Calculated properties

r2SCAN+rVV10 run on I4/m Hf5Te4(110) on P-4m2 InGaSb2(100) [zincblende (110)] finished: minimum atom–atom distance between film and substrate = 2.92 Å, interfacial dipole = -0.829 eV
r2SCAN+rVV10 run on NbP(103)/ZrSe3(001) finished: minimum atom–atom distance between film and substrate = 2.40 Å, interfacial dipole = -0.0707 eV
r2SCAN+rVV10 run on VB2(10-11)/WS2(0001) finished: minimum atom–atom distance between film and substrate = 2.72 Å, interfacial dipole = 0.321 eV
r2SCAN+rVV10 run on Fm-3m NbN(100) on P-3m1 HfS2(0001) finished: minimum atom–atom distance between film and substrate = 2.67 Å, interfacial dipole = -2.03 eV
r2SCAN+rVV10 run on BaNb7O9(001)/AlN(10-10) finished: minimum atom–atom distance between film and substrate = 1.87 Å, interfacial dipole = -1.06 eV
r2SCAN+rVV10 run on I41md TaAs(001) on Pm-3m BaSnO3(110) finished: minimum atom–atom distance between film and substrate = 1.85 Å, interfacial dipole = 0.187 eV
r2SCAN+rVV10 run on PrH2(111)/Ga7Te10(01-12) finished: minimum atom–atom distance between film and substrate = 2.96 Å, interfacial dipole = -1.73 eV
r2SCAN+rVV10 run on Nb2Se3(10-1)/Bi12GeO20(100) finished: minimum atom–atom distance between film and substrate = 2.09 Å, interfacial dipole = 0.734 eV
r2SCAN+rVV10 run on Ir(100)/WO3(001) finished: minimum atom–atom distance between film and substrate = 2.04 Å, interfacial dipole = -0.591 eV
r2SCAN+rVV10 run on P-6m2 WC(10-10) on Pnma BeAl2O4(100) finished: minimum atom–atom distance between film and substrate = 1.97 Å, interfacial dipole = 0.967 eV
r2SCAN+rVV10 run on P42/mnm RuO2(100) on Pm-3m CsPbCl3(110) finished: minimum atom–atom distance between film and substrate = 2.25 Å, interfacial dipole = 0.521 eV
r2SCAN+rVV10 run on TaN(10-10) (P-62m)/PbSe(100), lattice match 2 finished: minimum atom–atom distance between film and substrate = 2.48 Å
r2SCAN+rVV10 run on Co2Si(100)/PbCl2(001) finished: minimum atom–atom distance between film and substrate = 2.21 Å, interfacial dipole = -0.342 eV
r2SCAN+rVV10 run on CsGeI3(11-20)/SiO2(100) (P41212) finished: minimum atom–atom distance between film and substrate = 1.85 Å
r2SCAN+rVV10 run on Mo2C(010)/triclinic HfZrO4(101) [baddeleyite (-101)] finished: minimum atom–atom distance between film and substrate = 2.00 Å, interfacial dipole = 1.27 eV
r2SCAN+rVV10 run on Pm-3m ThTe(100) on Pmn21 Cu3AsS4(010) finished: minimum atom–atom distance between film and substrate = 2.74 Å, interfacial dipole = -1.22 eV